Ir(111)-(2×2)-O (θ = 1/4, fcc sites), C atom (bonded to O and Ir of the surface) of reacted CF (split into CO (with O from the slab, on Ir) and F (on Ir)), coverage 0.98 per nm²
functional: r2SCAN ΔSCF on r2SCAN+rVV10 geometries
remark: its lab check passed, but had no case like this; other products may be lower
Fermi-referenced C 1s XPS binding energy calibrated to a single measured peak: 286.01 eV

bare monoclinic-phase HfO2 (001) substrate, O atom (bonded to H and C, and to 2 Hf of the surface; donating an H bond to O) of intact adsorbed MeOH, coverage 0.95 per nm²
functional: r2SCAN+rVV10
remark: the surface is metastable, as it has a lower form; at best metastable, as a reacted form is lower
O–H bond length: 1.02 angstrom
O–C bond length: 1.45 angstrom
length of the shortest bond from oxygen to surface hafnium: 2.31 angstrom
maximum bond length r_max(O–Hf_surf): 2.46 angstrom
H-bond distance between its own H and the accepting O atom: 1.62 angstrom
vertical offset Δz from the highest non-H atom of the pre-adsorption surface: 0.7 angstrom

gas-phase dissociative electron attachment e⁻ + GaMe2(OH) → GaMe2 + OH⁻
functional: B2GP-PLYP-D3(BJ)//ωB97X-D3(BJ)
remark: not checked against measurements
thermochemical threshold at 0 K: 2.95 eV

gas-phase reaction [Be(NMe2)2]2 → 2 Be(NMe2)2
functional: a collision-limit estimate on ωB97M(2)//PBE0-D3(BJ)
remark: not checked against measurements
log10(k∞,max/s⁻¹) at 200 °C: -4.8
log10(k∞,max/s⁻¹) at 300 °C: -0.6
log10(k∞,max/s⁻¹) at 400 °C: 2.4

MoO(CH3)Cl3* on Mo(111)
functional: rev-vdW-DF2
remark: some starts fell apart, so it may be short-lived
internal Mo-O bond length of the adsorbate: 2.00 angstrom

propane adsorbed on hydroxylated α-Al2O3(0001), with 15.3 bridging OH per nm², coverage 0.73 per nm², intact
functional: RPBE-D3//r2SCAN+rVV10
remark: not checked against measurements
E_ads (negative for stable adsorption): -0.39 eV

organosilicate glass (SiCOH) with CH2 as a quarter of its bridges (modelled as Si32C16O48H32), reaction Si-C + HCl → Si-Cl + H-C of one molecule with one Si-C bond, mean over 3 typical bonds
functional: r2SCAN+rVV10
remark: barely checked against measurements; the glass is a bond-switching model; probably about 0.2 eV too low, to judge by coupled cluster on molecules
transition state energy ETS (referenced to the free gas and pristine glass): 1.66 eV
E_act with respect to the molecule's most favorable state next to the bond: 1.94 eV

adsorbed PF3 on Si-terminated tetragonal MoSi2(112)
functional: r2SCAN+rVV10//rev-vdW-DF2
remark: the same calculation in rev-vdW-DF2 missed its lab check on binding energies
ΔG of adsorption at 200 °C and a pressure of 10 Pa, harmonic adsorbate model: 0.70 eV
ΔG of adsorption at 300 °C and a pressure of 10 Pa, harmonic adsorbate model: 0.96 eV
ΔG of adsorption at 400 °C and a pressure of 10 Pa, harmonic adsorbate model: 1.21 eV